First-principles data

[HSE] RbNaCu2F6 in P4/mmm: calculated band gap = 1.86 eV
[HSE] Ca2MnO3 in Immm, No. 71: calculated band gap = 4.22 eV
[r²SCAN] Y2Al3Si in Pmm2, No. 25: calculated band gap = 0.00 eV
[HSE] Cs2TlInF6 in Fm-3m, No. 225: calculated band gap = 5.33 eV
[HSE] C4H22Cl3O10Pr in P-1, No. 2 (remark: 4f levels left out): calculated band gap = 6.71 eV
[r2SCAN+rVV10] Cs3Tl2AgBr9 in P-3m1: calculated band gap = 0.00 eV
[HSE] CsCaAsO4 in P21/m: calculated band gap = 5.77 eV
[HSE] RbPbIBr2 in P4/mbm, No. 127: calculated band gap = 2.14 eV
[HSE] Rb7GdFe6O2(PO4)8 in P-1, No. 2: calculated band gap = 3.71 eV
[r2SCAN+rVV10] C4H2N2O2STl2 in P21/c: calculated band gap = 2.59 eV
[HSE] Cs2FeMoS4 in Fddd, No. 70: calculated band gap = 1.09 eV
[r²SCAN] Mg3NiIn in C2/m, No. 12: calculated band gap = 0.00 eV
[r²SCAN] AlTi2V2S8 in Imm2, No. 44: calculated band gap = 0.12 eV
[r2SCAN+U] ZnNi2O4 in Cm, No. 8: calculated band gap = 0.10 eV
[HSE] Li4Sr3As4 in Immm, No. 71: calculated band gap = 0.29 eV
[r²SCAN] Ti5Sn3P in P63/mcm, No. 193: calculated band gap = 0.00 eV
[HSE] TiO(SO4) in C2/c: calculated band gap = 4.31 eV
[HSE] Mn5Ti3O16 in Cm, No. 8: calculated band gap = 3.28 eV
[HSE] CaAl2As2O7 in R32, No. 155: calculated band gap = 5.54 eV
[HSE] C22H32CuF2N4O6 in P-1, No. 2: calculated band gap = 3.94 eV
[r²SCAN] SrPtAl4 in Cmcm: calculated band gap = 0.00 eV
[HSE] Ba2Mn2NpN6 in R-3m, No. 166: calculated band gap = 0.11 eV
[HSE] Rb2SmHoSe4 in P2/m, No. 10 (remark: 4f levels left out): calculated band gap = 2.66 eV
[HSE] AlTi2Te4 in C2/m, No. 12: calculated band gap = 0.25 eV
[HSE] Dy2OS2 in Pnma, No. 62 (remark: 4f levels left out): calculated band gap = 3.13 eV
[HSE] LuTaO4 (lutetium tantalate) in I41/a, No. 88: calculated band gap = 6.04 eV
[HSE] CuAuSeS3 in P21/m, No. 11: calculated band gap = 1.05 eV
[HSE] double perovskite Rb2NaInF6: calculated band gap = 7.78 eV
[GW (G0W0@r2SCAN)] Mg5VO6 in C2/m, No. 12: calculated band gap = 3.86 eV
[HSE] Mn3PdS6 in R-3: calculated band gap = 0.00 eV
[HSE] BaBi2S4 in P-6: calculated band gap = 1.84 eV
[r²SCAN] CaYMg14 in P4/mmm, No. 123: calculated band gap = 0.00 eV